Simulation summary

1. ordered Sn₀.₅Ge₀.₅O₂ (P2₁/c), (010) facet, 9.3 Å slab: PW91 (remark: doubtful: it includes the strain energy of another functional's geometry) surface energy 0.90 J/m2